Q: What does PET-OMat-S+D3(BJ) (machine-learned potential) give for Bi2Sb2SeTe5 (Pm)?
A: The lowest optical phonon at the zone centre (negative if imaginary) is 39.89 cm⁻¹.

Q: What does GGA-PBE give for FeGePtSi (P2$_{1}$) (remark: doubtful)?
A: The lowest optical phonon at the zone centre (negative if imaginary) is 59.98 cm⁻¹.

Q: What does MACE-MPA-0 (machine-learned potential) give for ordered CuIn$_{0.5}$Al$_{0.5}$O$_{2}$ (P-3m1)?
A: The lowest optical phonon at the zone centre (negative if imaginary) is 48.40 cm⁻¹.

Q: What does PET-OMAD-S (machine-learned potential) give for NbW2Si6 (C2/m)?
A: The lowest optical phonon at the zone centre (negative if imaginary) is 152.7 cm⁻¹.

Task: estimate the PET-OMat-S (machine-learned potential) result for BaBiHfSb (R3m).
Answer: lowest optical phonon at the zone centre (negative if imaginary) 70.22 cm⁻¹

Q: What does SevenNet-l3i5+D3(BJ) (machine-learned potential) give for IPZn$_{2}$ (R3m)?
A: The lowest optical phonon at the zone centre (negative if imaginary) is 54.08 cm⁻¹.

Q: What does PET-OMat-S (machine-learned potential) give for AgBi$_{2}$CoY$_{2}$ (R3m)?
A: The lowest optical phonon at the zone centre (negative if imaginary) is 70.74 cm⁻¹.

Q: What does GGA-PBEsol give for beta-tritin tetranitride (remark: doubtful)?
A: The lowest optical phonon at the zone centre (negative if imaginary) is 33.62 cm⁻¹.

Q: What does SevenNet-0 (machine-learned potential) give for CHf$_{2}$N$_{2}$Zr (Imm2)?
A: The lowest optical phonon at the zone centre (negative if imaginary) is 99.08 cm⁻¹.

Task: estimate the SevenNet-0+D3(BJ) (machine-learned potential) result for BiI$_{2}$LaO$_{2}$ (P4mm).
Answer: lowest optical phonon at the zone centre (negative if imaginary) 50.76 cm⁻¹

Task: estimate the GGA-PBE result for NiPdSi$_{2}$ (Pmn2$_{1}$).
Answer: lowest optical phonon at the zone centre (negative if imaginary) 102.8 cm⁻¹

Task: estimate the GGA-PBEsol result for BiLi$_{2}$NbO$_{6}$ (R-3).
Answer: lowest optical phonon at the zone centre (negative if imaginary) 127.3 cm⁻¹, mean electronic relative permittivity 6.574 and long-wavelength refractive index (mean over directions) 2.564

Q: What does PET-OMAD-S (machine-learned potential) give for N$_{5}$NbTi$_{4}$ (Immm)?
A: The lowest optical phonon at the zone centre (negative if imaginary) is 127.7 cm⁻¹.

Task: estimate the LDA result for PtS$_{4}$Sn (C2/m).
Answer: lowest optical phonon at the zone centre (negative if imaginary) 97.20 cm⁻¹

Q: What does MACE-MPA-0 (machine-learned potential) give for BeGePAs (R3m)?
A: The lowest optical phonon at the zone centre (negative if imaginary) is 85.65 cm⁻¹.

Task: estimate the MACE-MPA-0 (machine-learned potential) result for In3AuSn (Cm).
Answer: lowest optical phonon at the zone centre (negative if imaginary) 13.61 cm⁻¹